{"compound": "ordered Zr₀.₅Ti₀.₅S₂", "space_group": "P2₁2₁2", "method": "GFN1-xTB (tight binding)", "relative energy E_rel (reference: P4/nbm structure) [meV atom⁻¹]": -86.35}